non-crystalline HfO2 carrying 6.7 fluorine atoms per nm² of surface, surface Hf atom (bonded to 6 O, and to F of the adsorbate; 3.8 Å below the adsorbate-free surface's top heavy atom; one of 2 alike) beside reacted NF3 (split into NO (with O from the slab, with no bond to the surface) and 3 × F (on Hf)), areal coverage of 0.84 per square nanometer by HSE06 ΔSCF on r2SCAN+rVV10 geometries (remark: its lab check passed, but had no case like this; one small patch, and a learned potential made the glass; the surface is metastable, as it has a lower form; its calibration, in a metal, may not carry over; other products may be lower; less sure for a transition metal in a compound) => BE(Hf 4f7/2) relative to E_vac of the surface prior to adsorption (single-line experimental calibration) 22.49 eV